DFT results

Task: estimate the r²SCAN result for rhombohedral Bi₂Ti₃P₆O₂₄ (R3, no. 146).
Answer: electron DOS mass m_de 18 m0, effective density of states in the conduction band at room temperature 1.9e+21 per cm³, energy of the next conduction band above the lowest one 0.00 eV, m_h 14 m0, hole density-of-states effective mass 15 m0 and effective DOS N_v (T = 300 K) 1.5e+21 per cm³

Task: estimate the r²SCAN result for Zn5Se4S (R3m).
Answer: electron DOS mass m_de 0.15 m0, effective density of states in the conduction band at room temperature 1.4e+18 per cm³, energy of the next conduction band above the lowest one 0.96 eV, m_h 0.83 m0, hole density-of-states effective mass 1.6 m0 and effective DOS N_v (T = 300 K) 5.2e+19 per cm³

Task: estimate the r2SCAN+rVV10 result for C17H13NO3 (P-1).
Answer: electron DOS mass m_de 4.5 m0, effective density of states in the conduction band at room temperature 2.4e+20 per cm³, energy of the next conduction band above the lowest one 0.05 eV, m_h 9.6 m0, hole density-of-states effective mass 14 m0 and effective DOS N_v (T = 300 K) 1.3e+21 per cm³

Task: estimate the r2SCAN+rVV10 result for triclinic C₃₈H₃₀Cl₂O₂P₂Ru (P-1, no. 2).
Answer: electron DOS mass m_de 9.0 m0, effective density of states in the conduction band at room temperature 6.8e+20 per cm³, energy of the next conduction band above the lowest one 0.00 eV, m_h 46 m0, hole density-of-states effective mass 14 m0 and effective DOS N_v (T = 300 K) 1.3e+21 per cm³

Q: What does r2SCAN+rVV10 give for triclinic AlPbCa₂F₉ (P-1, no. 2)?
A: The electron DOS mass m_de is 3.8 m0, the effective density of states in the conduction band at room temperature is 1.8e+20 per cm³, the energy of the next conduction band above the lowest one is 0.04 eV, the m_h is 5.5 m0, the hole density-of-states effective mass is 9.1 m0 and the effective DOS N_v (T = 300 K) is 6.9e+20 per cm³.

Task: estimate the r²SCAN result for monoclinic Sr₄N₂BrCl (P2/m, no. 10).
Answer: electron DOS mass m_de 0.91 m0, effective density of states in the conduction band at room temperature 2.2e+19 per cm³, energy of the next conduction band above the lowest one 0.03 eV, m_h 15 m0, hole density-of-states effective mass 22 m0 and effective DOS N_v (T = 300 K) 2.6e+21 per cm³

Q: What does r²SCAN give for monoclinic NpSc₂Na₃Se₆ (C2/m, no. 12)?
A: The electron DOS mass m_de is 1.3 m0, the effective density of states in the conduction band at room temperature is 3.6e+19 per cm³, the energy of the next same-spin conduction band above the lowest conduction band is 0.01 eV, the m_h is 6.5 m0, the hole density-of-states effective mass is 4.3 m0 and the effective DOS N_v (T = 300 K) is 2.3e+20 per cm³.

Task: estimate the r2SCAN+rVV10 result for trigonal PuCdTlCl₆ (P-31c, no. 163).
Answer: electron DOS mass m_de 15 m0, effective density of states in the conduction band at room temperature 1.5e+21 per cm³, energy of the next same-spin conduction band above the lowest conduction band 0.00 eV, ΔE from CBM to opposite-spin CBM 1.51 eV, hole density-of-states effective mass 24 m0 and effective DOS N_v (T = 300 K) 3e+21 per cm³

Task: estimate the r2SCAN+U+rVV10 result for VF3·3H2O (R3m).
Answer: electron DOS mass m_de 27 m0, effective density of states in the conduction band at room temperature 3.5e+21 per cm³, energy of the next same-spin conduction band above the lowest conduction band 1.23 eV, hole density-of-states effective mass 42 m0, effective DOS N_v (T = 300 K) 6.7e+21 per cm³ and VB1–VB2 splitting in the spin channel of the VBM 0.00 eV

Q: What does r2SCAN+rVV10 give for triclinic NpLiCsBr₅ (P-1, no. 2)?
A: The electron DOS mass m_de is 16 m0, the effective density of states in the conduction band at room temperature is 1.5e+21 per cm³, the energy of the next same-spin conduction band above the lowest conduction band is 0.05 eV, the ΔE from CBM to opposite-spin CBM is 0.79 eV, the m_h is 27 m0 and the hole density-of-states effective mass is 6.7 m0.

Task: estimate the r²SCAN result for monoclinic W₂InLiO₈ (C2/c, no. 15).
Answer: electron DOS mass m_de 4.1 m0, effective density of states in the conduction band at room temperature 2.1e+20 per cm³, energy of the next conduction band above the lowest one 0.36 eV, m_h 2.9 m0, hole density-of-states effective mass 4.9 m0 and effective DOS N_v (T = 300 K) 2.7e+20 per cm³

Q: What does r²SCAN give for orthorhombic Nd₂BaO₄ (Pnma, no. 62)?
A: The electron DOS mass m_de is 0.76 m0, the effective density of states in the conduction band at room temperature is 1.7e+19 per cm³, the energy of the next conduction band above the lowest one is 0.34 eV, the m_h is 5.0 m0, the hole density-of-states effective mass is 5.1 m0 and the effective DOS N_v (T = 300 K) is 2.9e+20 per cm³.

Q: What does r²SCAN give for rhombohedral MgSrPH (R-3m, no. 166)?
A: The electron DOS mass m_de is 2.8 m0, the effective density of states in the conduction band at room temperature is 1.2e+20 per cm³, the energy of the next conduction band above the lowest one is 0.50 eV, the m_h is 0.92 m0, the hole density-of-states effective mass is 0.83 m0 and the effective DOS N_v (T = 300 K) is 1.9e+19 per cm³.

Task: estimate the r2SCAN+rVV10 result for orthorhombic SnAg₂Se₂S (Cmc2₁, no. 36).
Answer: electron DOS mass m_de 0.075 m0, effective density of states in the conduction band at room temperature 5.2e+17 per cm³, energy of the next conduction band above the lowest one 1.12 eV, m_h 1.4 m0, hole density-of-states effective mass 2.1 m0 and effective DOS N_v (T = 300 K) 7.4e+19 per cm³

Task: estimate the r²SCAN result for Sr3ZnRu2O9 (P21/c).
Answer: electron DOS mass m_de 8.7 m0, effective density of states in the conduction band at room temperature 6.5e+20 per cm³, energy of the next same-spin conduction band above the lowest conduction band 0.00 eV, m_h 5.0 m0, hole density-of-states effective mass 8.0 m0 and effective DOS N_v (T = 300 K) 5.7e+20 per cm³

Q: What does r²SCAN give for Na3ErY2S6 (C2/m)?
A: The electron DOS mass m_de is 1.4 m0, the effective density of states in the conduction band at room temperature is 4.3e+19 per cm³, the energy of the next conduction band above the lowest one is 0.41 eV, the m_h is 1.1 m0, the hole density-of-states effective mass is 2.1 m0 and the effective DOS N_v (T = 300 K) is 7.5e+19 per cm³.

Task: estimate the r2SCAN+rVV10 result for orthorhombic HgCuSCl (Pbam, no. 55).
Answer: electron DOS mass m_de 0.33 m0, effective density of states in the conduction band at room temperature 4.7e+18 per cm³, energy of the next conduction band above the lowest one 0.54 eV, m_h 1.4 m0, hole density-of-states effective mass 4.1 m0 and effective DOS N_v (T = 300 K) 2.1e+20 per cm³

Q: What does r2SCAN+U give for monoclinic FeZnSi₂O₆ (C2/c, no. 15)?
A: The electron DOS mass m_de is 0.47 m0, the effective density of states in the conduction band at room temperature is 8e+18 per cm³, the energy of the next same-spin conduction band above the lowest conduction band is 0.83 eV, the hole density-of-states effective mass is 17 m0, the effective DOS N_v (T = 300 K) is 1.7e+21 per cm³ and the VB1–VB2 splitting in the spin channel of the VBM is 0.00 eV.

Task: estimate the r²SCAN result for orthorhombic W₃In₂O₁₂.
Answer: electron DOS mass m_de 7.7 m0, effective density of states in the conduction band at room temperature 5.4e+20 per cm³, energy of the next conduction band above the lowest one 0.00 eV, m_h 8.9 m0, hole density-of-states effective mass 6.1 m0 and effective DOS N_v (T = 300 K) 3.8e+20 per cm³

Task: estimate the r2SCAN+rVV10 result for monoclinic Cu₂NaRb₃Cl₈ (C2/m, no. 12).
Answer: electron DOS mass m_de 6.3 m0, effective density of states in the conduction band at room temperature 4e+20 per cm³, energy of the next same-spin conduction band above the lowest conduction band 0.01 eV, m_h 2.4 m0, hole density-of-states effective mass 5.5 m0 and effective DOS N_v (T = 300 K) 3.3e+20 per cm³

Q: What does r2SCAN+rVV10 give for Y2I3 (C2/m)?
A: The electron DOS mass m_de is 1.9 m0, the effective density of states in the conduction band at room temperature is 6.7e+19 per cm³, the energy of the next conduction band above the lowest one is 0.31 eV, the m_h is 5.3 m0, the hole density-of-states effective mass is 7.3 m0 and the effective DOS N_v (T = 300 K) is 5e+20 per cm³.

Q: What does r²SCAN give for orthorhombic PuMgCsF₆ (Imma, no. 74)?
A: The electron DOS mass m_de is 23 m0, the effective density of states in the conduction band at room temperature is 2.8e+21 per cm³, the energy of the next same-spin conduction band above the lowest conduction band is 0.00 eV, the ΔE from CBM to opposite-spin CBM is 1.64 eV, the hole density-of-states effective mass is 29 m0 and the effective DOS N_v (T = 300 K) is 4e+21 per cm³.

Q: What does r²SCAN give for orthorhombic InSe₂O₅F (C222₁, no. 20)?
A: The electron DOS mass m_de is 1.5 m0, the effective density of states in the conduction band at room temperature is 4.6e+19 per cm³, the energy of the next conduction band above the lowest one is 0.00 eV, the m_h is 3.8 m0, the hole density-of-states effective mass is 6.4 m0 and the effective DOS N_v (T = 300 K) is 4.1e+20 per cm³.

Task: estimate the r²SCAN result for tetragonal CeLiOS (P4/nmm, no. 129).
Answer: electron DOS mass m_de 3.8 m0, effective density of states in the conduction band at room temperature 1.9e+20 per cm³, energy of the next same-spin conduction band above the lowest conduction band 0.00 eV, m_h 47 m0, hole density-of-states effective mass 18 m0 and effective DOS N_v (T = 300 K) 1.9e+21 per cm³

Task: estimate the r2SCAN+rVV10 result for monoclinic RhCs₃Cl₆ (C2/m, no. 12).
Answer: electron DOS mass m_de 3.6 m0, effective density of states in the conduction band at room temperature 1.7e+20 per cm³, energy of the next conduction band above the lowest one 0.01 eV, m_h 13 m0, hole density-of-states effective mass 19 m0 and effective DOS N_v (T = 300 K) 2e+21 per cm³

Q: What does r2SCAN+rVV10 give for monoclinic C₄H₁₀N₂ (P2₁/c, no. 14)?
A: The electron DOS mass m_de is 6.5 m0, the effective density of states in the conduction band at room temperature is 4.2e+20 per cm³, the energy of the next conduction band above the lowest one is 0.44 eV, the m_h is 4.2 m0, the hole density-of-states effective mass is 6.4 m0 and the effective DOS N_v (T = 300 K) is 4.1e+20 per cm³.

Q: What does r2SCAN+U+rVV10 give for triclinic Ni(NO₃)₂·6H₂O (P-1, no. 2)?
A: The electron DOS mass m_de is 8.0 m0, the effective density of states in the conduction band at room temperature is 5.7e+20 per cm³, the energy of the next same-spin conduction band above the lowest conduction band is 0.15 eV, the m_h is 16 m0, the hole density-of-states effective mass is 14 m0 and the effective DOS N_v (T = 300 K) is 1.3e+21 per cm³.

Task: estimate the r2SCAN+rVV10 result for rhombohedral AuKBr₂ (R-3m, no. 166).
Answer: electron DOS mass m_de 0.61 m0, effective density of states in the conduction band at room temperature 1.2e+19 per cm³, energy of the next conduction band above the lowest one 2.80 eV, m_h 2.6 m0, hole density-of-states effective mass 5.2 m0 and effective DOS N_v (T = 300 K) 3e+20 per cm³

Q: What does r²SCAN give for Li4Y3SbS8 (R-3m)?
A: The electron DOS mass m_de is 1.0 m0, the effective density of states in the conduction band at room temperature is 2.6e+19 per cm³, the energy of the next conduction band above the lowest one is 0.00 eV, the m_h is 0.66 m0, the hole density-of-states effective mass is 2.1 m0 and the effective DOS N_v (T = 300 K) is 7.5e+19 per cm³.

Task: estimate the r2SCAN+rVV10 result for monoclinic C₁₀H₁₀F₄N₃NbO (Cc, no. 9).
Answer: electron DOS mass m_de 7.0 m0, effective density of states in the conduction band at room temperature 4.6e+20 per cm³, energy of the next conduction band above the lowest one 0.00 eV, m_h 9.4 m0, hole density-of-states effective mass 10 m0 and effective DOS N_v (T = 300 K) 8.5e+20 per cm³

Task: estimate the r²SCAN result for tetragonal LaTeF (P4/nmm, no. 129).
Answer: electron DOS mass m_de 0.54 m0, effective density of states in the conduction band at room temperature 9.9e+18 per cm³, energy of the next conduction band above the lowest one 0.65 eV, m_h 0.55 m0, hole density-of-states effective mass 1.3 m0 and effective DOS N_v (T = 300 K) 3.9e+19 per cm³

Q: What does r²SCAN give for cubic ZrUK₂O₆ (Fm-3m, no. 225)?
A: The electron DOS mass m_de is 46 m0, the effective density of states in the conduction band at room temperature is 7.8e+21 per cm³, the energy of the next conduction band above the lowest one is 0.48 eV, the m_h is 2.8 m0, the hole density-of-states effective mass is 26 m0 and the effective DOS N_v (T = 300 K) is 3.3e+21 per cm³.